[PBE+U] GdLiGe2O6 [No. 15]: enthalpy of formation = -2.6 eV per atom